When Cu substituting for Mn in Heusler Co2MnGa (space group Fm-3m) (1 in 8) is calculated with MS-B86bl, the density of states within about 0.4 eV of the Fermi level is 0.631 states/eV per atom, the spin polarisation near the Fermi level is 34.61 %, the net spin moment of the cell is 32.02 μB and the largest spin moment on one atom is 2.832 μB. When a 2D form of ordered Hf0.5Zr0.5S1.5Se0.5 (space group C2/m) (2-layer) is calculated with HSEsol, the theoretical band gap is 1.5 eV. When the (100) surface of ScRhPtSn (space group I-4m2) (8.4 Å film) is calculated with PBEsol, the work function is 4.1 eV. We ran r²SCAN on a Cl substitutional on S (site 3 of 5) in Cd5ZnS5Te (space group Cm) (1 out of 15) and found that its theoretical widest gap near the Fermi level is 0.860 eV and its theoretical gap between filled and empty levels is 0.000 eV. When TiVO4 (110) (space group Pmma) (4.0 Å thick film) is calculated with HSE06, the largest spin moment on one atom is 0.790 μB. We ran PBEsol on a neutral O vacancy defect (site 4 of 4) in GdBiO3 (space group Cm) (simulation box of 30 atoms) and found that its net spin moment of the cell is 42 μB and its largest spin moment on one atom is 6.847 μB. When Ti3WIr2 (space group P4/mmm) is calculated with PET-OMat-S (machine-learned potential), the bulk modulus is 207 GPa. We ran r2SCAN+D3(BJ) on a 2D form of HfNAt (space group Pmmn) (2-layer) and found that its electron affinity is 3.7 eV. We ran r2SCAN+D3(BJ) on Mg2Ga2S5 (space group P-3m1) and found that its lattice constant a is 3.683 Å and its lattice constant c is 15.19 Å. When Ca4Pt3 (10-11) (space group R-3m) (4.1 Å thick film) is calculated with HSE06, the density of states within about 0.2 eV of the Fermi level is 0.200 states/eV per atom. When CsCuBi2S4 (space group Cmcm) is calculated with HSE06, the theoretical widest gap near the Fermi level is 1.246 eV and the theoretical gap between filled and empty levels is 1.246 eV. We ran r2SCAN+SOC on Ca3Pd2Au7 (100) (space group C2/m) (13.5 Å thick film) and found that its density of states within about 0.2 eV of the Fermi level is 0.380 states/eV per atom.